Simulation summary

According to HSE06+D3(BJ), TaMo2Se6 (space group Cm) (remark: doubtful: it includes the strain energy of another functional's geometry) has a ΔHf of -0.79 eV atom⁻¹.
According to r2SCAN+D3(BJ), a sheet of LiInI4O12 (space group P-1) (1 layer) has a cleavage energy of 0.58 J/m^2.
Experiment gives bulk LaIrGe (tI12 (LaPtSi), I41md) a band gap of 0 eV (a metal, no gap). According to HSEsol+SOC, the (001) surface plane of cubic LaIrGe (space group P213) (9.7 Å thick film) has a calculated bandgap of 0.00 eV.
At the BEEF-vdW level, a substitutional Ru impurity at the Ir site (RuIr) in tetragonal CaZrIr4Si4 (space group P4/mmm) (on 1 of 12 sublattice sites) shows a DOS within ~0.4 eV of EF of 0.331 states/eV per atom.